Computed values

Calculations on CdPbSTe (Pmm2) with TPSS yield an atomic volume of 30.5 Å³/atom.
With DFT (PBEsol), we obtain for PtNi3Al4 (Im-3m) an atomic volume of 12.5 Å³/atom.